{"formula": "Ac3Al2MoO9", "sg": "P-3m1", "xc": "r2SCAN+U", "Mo spin moment magnitude (with SOC) [Bohr magnetons]": 1.63}
{"formula": "PbGaPuO5", "sg": "C2/c", "xc": "r2SCAN", "Pu spin moment magnitude (with SOC) [Bohr magnetons]": 2.55, "net spin magnetic moment including spin–orbit interaction [μB per formula unit]": 2.84}
{"formula": "CuUSn2S5", "sg": "Cmc2_1", "xc": "r2SCAN+rVV10", "U spin moment magnitude (with SOC) [Bohr magnetons]": 1.12}
{"formula": "CoRuIr3", "sg": "C2/m", "xc": "r2SCAN", "Co spin moment magnitude (with SOC) [Bohr magnetons]": 2.05, "net spin magnetic moment including spin–orbit interaction [μB per formula unit]": 2.36}